Formula; Case; Method; Remark; Ga 1s BE shift (initial state only) vs. mean Ga BE of the defect-free film [eV]; Initial-state ΔBE(Ga 1s) vs. the same atom without the defect [eV]
a-InGaZnO4 (cooling rate 3 K/ps); "Ga atom (bonded to 4 O; 2.80 Å from the defect) at interstitial H (charge -1; as a hydroxyl; nearest metals Zn at 2.3 Å, Ga at 2.3 Å, In at 2.5 Å, Ga at 2.8 Å and In at 2.8 Å)"; r2SCAN; "not checked against measurements; a learned potential made the glass; it may ionize in a larger cell; metals trap two of the electrons, and in HSE06 such forms are almost never as stable as charge +1; without the cell's charged background, about 0.2 eV higher per unit of positive charge; with the core hole its sign may differ"; -0.20; 0.03